DFT results

titanium ruthenium oxide TiRuO4 (No. 65) | PBEsol | magnetic moment 0.19 μB per atom
Cu (110) surface, slab thickness = 6.3 Å | PBE (remark: doubtful) | DOS within ~0.2 eV of EF 0.351 states/eV per atom
wurtzite GaP (11-20) surface, slab thickness = 7.6 Å | LDA | mean nearest-neighbour distance 2.299 Å | height difference between the highest and lowest nuclei in the film 6.060 Å | minimum interatomic distance 2.277 Å
RbMg2AsSe (No. 119), neutral native Rb interstitial, 25-atom supercell, -1% in-plane biaxial strain, (001)-oriented in the ordered crystal's frame | PBEsol (remark: doubtful) | total magnetic moment per cell 0.110 μ_B | maximum site-projected spin moment 0.001 μ_B
Mn-Co-Pt-Ni compound Mn2CoPtNi12 (No. 139) | PBEsol | ΔEf -0.04 eV atom⁻¹
Hf2Ti2CN3 (No. 166), neutral C-site vacancy, cell size N_atoms = 32 | optB88-vdW | DOS within ~0.4 eV of EF 0.321 states/eV per atom
K2OsBr6 (Fm-3m) | LDA (remark: doubtful: the result may have an error that comes from the set-up or the analysis) | DOS within ~0.4 eV of EF 0.518 states/eV per atom
Na2BaNBr (No. 123), Cd atom occupying a Na lattice site, 6.25% Cd doping | PBEsol | a 4.747 Å | c lattice constant 5.484 Å | mean dopant–neighbour distance over the 2 closest atoms 2.079 Å | change in cell volume per atom 0.168 %
CaSc2CO2 (No. 139) | r²SCAN (remark: doubtful) | hole effective mass (harmonic mean over directions) 0.471 m₀
Ge3Si3N8 (C2), In substituting for Si (site 1 of 2), 1 in 6 | mBJ | total magnetic moment per cell 1 μ_B | maximum site-projected spin moment 0.216 μ_B
calcium cobalt arsenide CaCo2As2, (101)-oriented film, ~11 Å thick, indexed on the ordered crystal's axes | PBE (remark: doubtful) | work function φ 4.51 eV
barium lanthanum arsenide Ba3LaAs2 (No. 71), (100) slab, slab thickness = 9.3 Å | PBEsol (remark: doubtful) | DOS within ~0.2 eV of EF 0.726 states/eV per atom
titanium aluminum nitride TiAlN2 (No. 156), (11-20) slab, slab thickness = 7.9 Å | r²SCAN | work function φ 3.01 eV
NiFe, (110) film, about 9 Å thick ({100} on the underlying cubic axes) | PBEsol | work function φ 4.70 eV
ordered Ga0.75Al0.25P0.75As0.25 (11-20) surface (No. 160), slab thickness = 3.9 Å | PBEsol | ionization potential (IP) 5.60 eV
ordered InTe0.5Se0.25S0.25 (No. 6), 2D form, 1-layer slab | PBE+D3(BJ) | ΔEf -0.32 eV atom⁻¹
orthorhombic ZnGeN2 (Pna21), (100) surface, 8.3 Å film | HSE06@PBE | ionization potential (IP) 6.45 eV
SiC (No. 5) | PBEsol | crystal density 3.151 g/cm3 | mean nearest-neighbour distance 1.803 Å | average bond length from C to its 4 closest atoms 1.814 Å [lab value: SiC (phase not stated): density 3.21 g/cm³ (pore-free)]
HfZrTiSiO8 (No. 119) | PBE | orientationally averaged electronic relative permittivity εr,∞ 4.566 | direction-averaged n(0) 2.137 | birefringence (ne − no) 0.149
silver iron gallium selenide AgFeGa4Se8 (No. 1), Br atom occupying a Se lattice site (site 2 of 4), 1 of 16 replaced | PBE | DOS within ~0.4 eV of EF 0.276 states/eV per atom | spin polarization near the Fermi level -27.01 % | total magnetic moment per cell 8.705 μ_B | maximum site-projected spin moment 3.256 μ_B
tin platinum sulfide SnPtS4 (No. 156), neutral Pt-on-S antisite defect (site 4 of 4), 24 atoms per supercell, pure elements as reference | PET-OMAD-S (machine-learned potential) (remark: doubtful: it includes the strain energy of another functional's geometry) | E_f 2.04 eV
ordered MgSn0.25Ge0.25Si0.5N2 (No. 1) | PBE | hole effective mass (harmonic mean over directions) 1.661 m₀
β-Ge3N4 | r²SCAN | theoretical widest band gap in the vicinity of the Fermi level 2.389 eV | theoretical HOMO-LUMO energy gap ΔEHL 2.389 eV
tungsten molybdenum vanadium sulfide W2MoVS8 (No. 25), Al atom occupying a W lattice site (site 2 of 2), 1 of 4 replaced | PBE+D3(BJ) | DOS within ~0.4 eV of EF 0.333 states/eV per atom | spin polarization near the Fermi level 5.51 % | total magnetic moment per cell 0.948 μ_B | maximum site-projected spin moment 0.315 μ_B